With LDA+U, we obtain for a 2D sheet of Ca1 H2 O2 (at the lattice parameters of CdH2O2) an ionization potential of 5.11 eV.